Simulation summary

formula; space group; system; theory; remark; result
clean Si(100)-p(2×2) surface with asymmetric dimers; -; "C atom (in C2H5; bonded to 3 H and C) of reacted AlEt3 (split into C4H10Al (on Si) and C2H5 (on Si)), surface concentration Γ = 0.85 nm⁻²"; r²SCAN ΔSCF on r²SCAN+rVV10 geometries; "its lab check passed, but had no case like this; other products may be lower"; C 1s BE (vs. E_vac of the adsorbate-free surface, one-point calibration to experiment) 289.59 eV
cubic intermetallic OsAl; Pm-3m; Cl substitutional on Al; r2SCAN; -; "Ω_rel (supercell size: 216 sites) 3.5 Å^3; shortest defect–Os distance 2.33 Å; off-center displacement of the Cl defect atom 0.46 Å; QTAIM charge of the Cl defect atom -0.50 e"
bare (0001) face of ruthenium; -; "(benzene)(1,3-cyclohexadiene)ruthenium adsorbed on a full inhibitor layer of aniline (bound by aniline → C6H6N* + ½ H2; 1.9 per nm²), lateral cell area: 1.57 nm²"; rev-vdW-DF2//r²SCAN+rVV10; not checked against measurements; molecular adsorption energy, E(surface + molecule) − E(surface) − E(molecule) -0.87 eV
elementary step CHOH* + * → COH* + H* on CoSi2(111) with Si termination; -; -; optB88-vdW//rev-vdW-DF2; not checked against measurements; ΔrE for separately adsorbed species 0.36 eV
low-density amorphous InGaZnO4 (5.53 g/cm³); -; "Ga atom (bonded to 4 O; 3.98 Å from the defect) at an O vacancy holding two H (charge +2; as one H on metal and a hydroxyl; the missing O was bonded to 1 In and 2 Ga; nearest metals Ga at 1.7 Å, In at 2.2 Å, Ga at 2.5 Å, Zn at 3.0 Å and Ga at 3.5 Å)"; HSE06 on r²SCAN geometries; "such values missed their lab check; a learned potential made the glass"; nuclear quadrupole coupling constant C_Q of ⁷¹Ga -25.0 MHz
Co(0001) (clean surface); -; ordered monolayer of the thiol C12H23F3S (R-SH → RS* + ½ H2, R = 12,12,12-trifluorododecyl), 3.81 molecules per square nanometre, with 1 in the computational cell; r²SCAN+rVV10 on rev-vdW-DF2 geometries; "not checked against measurements; uncertain by about 0.2 μB"; adsorbate-induced shift in the spin moment of the FM slab 0.1 μB per molecule
gaseous BH3(NH3); -; name: amminetrihydridoboron; binary-encounter-Bethe (BEB) theory on Hartree-Fock orbitals with an ωB97M-V threshold; not checked against measurements; "k_ion (Maxwellian electrons, kBT = 2 eV) 2e-16 m³/s; k_ion (Maxwellian electrons, kBT = 3 eV) 1.6e-15 m³/s; k_ion (Maxwellian electrons, kBT = 5 eV) 1e-14 m³/s; k_ion (Maxwellian electrons, kBT = 10 eV) 4.9e-14 m³/s"
transition state for the oxidative addition reaction RhCl(CO)2 + H2O → RhH(OH)Cl(CO)2 in the gas phase; -; on the singlet potential energy surface; ωB97X-D3(BJ); -; "d(O–H) of the breaking bond 1.63 Å; breaking-bond O-H MBO 0.24; bond-forming Rh···O distance 1.98 Å; Mayer bond order between the bond-forming Rh and O atoms 0.70; bond-forming Rh···H distance 1.54 Å; Mayer bond order between the bond-forming Rh and H atoms 0.73"